* Ag2CdSiSSe3 (space group Cm), (010) surface, 4.1 Å film: DFT-LDA electron affinity (EA) 3.87 eV
* Ga3B2As5 (space group Imm2), neutral As vacancy (VAs) (next to 2 B and 2 Ga), 50-atom cell: mBEEF cell spin magnetic moment 1 μ_B, highest spin magnetic moment among all atomic sites 0.233 μ_B
* intermetallic Fe2PtPd (space group P4/mmm): r2SCAN meta-GGA (remark: doubtful: it includes the strain energy of another functional's geometry) heat of formation -0.22 eV per atom
* (1 0 0) intermetallic CaMgZn2Al surface (space group I-4m2), 8.4 Å film: r2SCAN meta-GGA average nearest-neighbor distance ⟨d_NN⟩ 2.643 angstrom, film thickness measured between the outermost atomic centers 6.451 angstrom, minimum interatomic distance 2.440 angstrom
* intermetallic TaMo8 (space group I4/mmm), Pb incorporated on the Mo sublattice (PbMo) (next to 6 Mo and 2 Ta), 1 in 24: r²SCAN+SOC substitution energy E_sub 2.56 eV
* (1 0 0) ZnCd4S4Te surface (space group I-4m2), 6.2 Å film: DFT-LDA valence band maximum below the vacuum level 5.26 eV
* intermetallic Ta3Al, film with its surfaces parallel to the (010) planes, about 10 Å thick (on the ordered crystal's own axes), with Ga for the outermost Al: HSE06 hybrid DFT D(E) averaged from about 0.2 eV below to about 0.2 eV above E_F 0.517 states/eV per atom
* UOSe (space group P4/nmm), Cl incorporated on the Se sublattice (ClSe), 12.5% Cl: r2SCAN meta-GGA cell spin magnetic moment 17 μ_B, highest spin magnetic moment among all atomic sites 1.832 μ_B
* vanadium tin selenide (VSn2Se6) (space group C2/m), atomically thin sheet, 2 layers: DFT-LDA WF 5.70 eV
* Sr2AuZn5 (space group P21/m), Pd substituting for Au, 1 in 4: r2SCAN meta-GGA a 4.482 angstrom, b 9.142 angstrom, lattice parameter c 8.663 angstrom, avg. dopant–NN distance (3 neighbors) 2.639 angstrom, relative change in volume per atom -0.394 %
* intermetallic Zr4CoCu3 (space group Pmm2): HSE06 hybrid DFT D(E) averaged from about 0.4 eV below to about 0.4 eV above E_F 0.731 states/eV per atom
* MgZn2S3 (space group I-4m2), (100) surface, 7.7 Å film: r²SCAN+D4 calculated minimum vertical band gap 3.275 eV